r²SCAN+rVV10 with HSE06 band edges run on CdSe (10-10) [P63mc]/ThS2 (001) [Pnma] interface finished: VBO (CdSe relative to ThS2) = -0.447 eV, CBO (CdSe relative to ThS2) = -0.637 eV
r²SCAN+rVV10 run on 2L-SrCl2(H2O)2 (remark: this method failed a lab check: normal stiffness) finished: normal stiffness = 94.8 GPa/nm
r²SCAN run on CdIn2GeN4 in Pmn21 finished: shear modulus = 64 GPa, tensile modulus = 169 GPa
r²SCAN+rVV10 run on TiSi (210) [Pnma]/TaN (100) [Fm-3m] finished: work of separation = 2.16 J/m2, d_min (film–substrate) = 2.21 Å, contact potential difference Φ(TiSi) − Φ(TaN) = 1.38 eV